Simulation summary

Li3SiS (space group R-3m) | r²SCAN | shear modulus: 40 GPa | modulus of elasticity: 92 GPa
GaInTl2Te4(110) slab (space group I-42m, tetragonal) | r2SCAN+rVV10 (remark: may be polar) | specific surface energy: 0.59 J/m²
ZnFe5B2 (space group I4/mcm, tetragonal), elements: metals | r²SCAN | formation energy of the most stable exchange antisite pair: 1.07 eV
Sr3Ca3RhPd2 (space group P-62m), (10-10) surface | r²SCAN | specific surface energy: 0.53 J/m²
TiNiSi-type SnPdLa | r²SCAN | magnetic moment per atom: 0.00 μB/atom
RbNi12CuZn9Sb2 (space group P4/mmm) | r²SCAN | ΔH_f: -0.23 eV per atom
Zr3Ta6C7 (space group P-31m), dilute Cu solute | r²SCAN | E_sol(Cu): 2.70 eV | solution enthalpy ΔH_sol of Cu at the solid solubility limit: 2.70 eV | relaxation volume of the Cu solute: -1.2 Å³ | change in heat of solution ΔH_sol on going from the elemental reference to saturation: 0.00 eV
tungsten sulfoselenide (WSeS) (space group P-3m1, trigonal) | r2SCAN+rVV10 | shear modulus: 40 GPa | modulus of elasticity: 98 GPa
Pb2K2Si2O7 (space group P-3m1, trigonal) | HSE06 | calculated minimum direct energy gap: 4.44 eV | calculated E_gap with SO coupling: 4.19 eV
BaLaHOF2 (space group R-3m) | r2SCAN+rVV10 | ΔH_f: -3.30 eV per atom
Hf3PbN2 (space group P6_3/mmc, hexagonal) | r²SCAN | density: 13.97 g/cc | atomization energy per atom: 6.50 eV per atom | DOS(E_F): 0.257 per eV per atom
Cd27Te19Se8 (space group F-43m, cubic) | r2SCAN+rVV10 | bulk elastic modulus: 37 GPa
Mo8Si15P (space group P4mm, tetragonal), dilute P solute | r²SCAN | dopant heat of solution ΔH_sol: -0.22 eV | dopant ΔH_sol at saturation: 0.46 eV | change in supercell volume induced by a single dopant atom: -0.6 Å³
AgK2Sb (space group Cmcm, orthorhombic), H_i center | the study of a defect (r2SCAN, against HSE06's band edges) | ΔE_f of the defect at midgap under optimal growth conditions for its formation: 1.45 eV
Tl16ZnAu30NiAs4P28 (space group Pm, monoclinic) | r²SCAN | density: 10.08 g/cc | energy relative to the most stable decomposition products: 29 meV atom⁻¹ | atomization energy per atom: 3.27 eV per atom | DOS(E_F): 0.32 per eV per atom
Pd6BaCsSi2 (space group P6/mmm, hexagonal) | r²SCAN | average volume per atom: 24.6 A^3/atom